{"formula": "amorphous SiO2 on monolayer MoS2", "case": "O dangling bond (backed by one Si) (charge -1; 0.7 Å into the amorphous SiO2 from the interface; nearest its centre are O at 0.0 Å, Si at 1.5 Å and O at 2.7 Å) in a stack", "xc": "PBEsol on HSE06+D3(BJ) geometries", "remark": "atoms' shifts narrowly missed their lab check; one small model of the interface", "initial-state Mo 3d binding-energy shift caused by the defect (mean over 2 atoms 4.4 Å from the defect's centre) [eV]": -0.41, "initial-state O 1s binding-energy shift caused by the defect (one atom 4.5 Å from the defect's centre) [eV]": -0.62}
{"formula": "amorphous Al2O3 between Mo(110) electrodes with 6.2 more O per nm²", "case": "Nb on Al's site (2.1 Å into the amorphous Al2O3 from the electrode's outer plane; nearest its centre are Nb at 0.0 Å, O at 2.0 Å and O at 2.0 Å) in a stack", "xc": "PBEsol on r2SCAN geometries", "remark": "atoms' shifts narrowly missed their lab check; one small model of the interface; the stack has a lower, rebuilt form", "initial-state Mo 3d binding-energy shift caused by the defect (one atom 2.9 Å from the defect's centre) [eV]": -0.25, "initial-state Mo 3d binding-energy shift caused by the defect (one atom 3.0 Å from the defect's centre) [eV]": 0.03, "initial-state Al 2p binding-energy shift caused by the defect (mean over 2 atoms 3.1 Å from the defect's centre) [eV]": -0.11, "initial-state Mo 3d binding-energy shift caused by the defect (one atom 3.1 Å from the defect's centre) [eV]": -0.11, "initial-state Al 2p binding-energy shift caused by the defect (one atom 3.4 Å from the defect's centre) [eV]": -0.09, "initial-state O 1s binding-energy shift caused by the defect (one atom 3.4 Å from the defect's centre) [eV]": -0.05}